{"formula": "gas-phase reaction WO(NH2)4 → WO(NH2)3 + NH2", "xc": "ωB97M-V//PBE0-D3(BJ)", "remark": "not checked against measurements", "bond strength as the dissociation enthalpy at T = 298 K [kJ/mol]": 279.4, "ΔG (298 K, 1 bar) [kJ/mol]": 225, "ΔG (500 K, 1 bar) [kJ/mol]": 188, "ΔG (700 K, 1 bar) [kJ/mol]": 151}
{"formula": "the reaction CHCNH* → CNH* + CH* on Rh(111)", "xc": "harmonic transition-state theory on r²SCAN+rVV10//rev-vdW-DF2", "remark": "the same calculation in rev-vdW-DF2 missed its lab check on barriers; the slab's lower magnetic state isn't used", "log10 of the forward rate constant in s⁻¹ at 200 °C": 6.2, "log10 of the forward rate constant in s⁻¹ at 300 °C": 7.4, "log10 of the forward rate constant in s⁻¹ at 400 °C": 8.3, "base-10 logarithm of the per-site reverse rate constant in s⁻¹ at 300 °C and unit coverages": 0.7}
{"formula": "amorphous Si2N2O", "case": "one H2 molecule, at one cell's lowest site, centred 2.44 Å from the nearest atom of the undisturbed glass, closest contact H to O 2.21 Å", "xc": "r²SCAN+rVV10", "remark": "not checked against measurements; a learned potential made the glass", "insertion energy (from the gas phase, negative when bound) [eV]": 0.00, "ZPE term in the dissolution energy [eV]": 0.13}
{"formula": "Cu (fcc) symmetric tilt GB (Σ83, plane (119), axis [1-10])", "xc": "RPBE", "remark": "the same calculation in r2SCAN missed its lab check; may depend on the cell's size", "γ_GB [J/m2]": 0.584}
{"formula": "atomic Cl adsorbed on Si-terminated ZrSi2(021) (axes c < a < b)", "xc": "rev-vdW-DF2", "remark": "this method missed its lab check on binding energies", "G_ads (harmonic), 10 Pa, 200 °C [eV]": -2.94, "G_ads (harmonic), 10 Pa, 300 °C [eV]": -2.73, "G_ads (harmonic), 10 Pa, 400 °C [eV]": -2.52}
{"formula": "wz-AlN:Mg,Ta with 16.7% Mg and 8.33% Ta as percentages of all cation sites", "case": "(0001) film, equibiaxial strain 0%, one SQS realization, cell contents Al36Mg8Ta4N48", "xc": "r²SCAN+rVV10", "cell volume per cation [Å3]": 21.99, "ratio of lattice constants c/a": 1.580, "average internal parameter u": 0.3846, "half the trace of the in-plane stress tensor (tensile positive) [GPa]": 0.0}
{"formula": "Si32P4O74 model of phosphosilicate glass with one phosphorus atom per eight silicon atoms", "case": "reaction P=O + HF → P(F)-OH of one molecule with one P=O bond, at one 1.45 Å bond picked for a low product, with the attacked P bonded to 4 O, and the double bond's O to 1 P", "xc": "rev-vdW-DF2 on r²SCAN+rVV10 geometries", "remark": "the same calculation in r2SCAN+rVV10 missed its lab check on reaction energies; the glass is a bond-switching model", "net reaction energy E_rxn (reference: molecule in vacuum and empty glass matrix, negative values favorable) [eV]": -0.32}
{"formula": "the Ca adatom on Ca-terminated CrB-type CaSi(010)", "case": "ideal cut, lowest-energy termination", "xc": "r2SCAN meta-GGA", "remark": "not checked against measurements; uses lower magnetic states in which it wasn't relaxed", "effective energy of formation at 300 °C with respect to the bulk stoichiometric crystal [eV]": 1.57}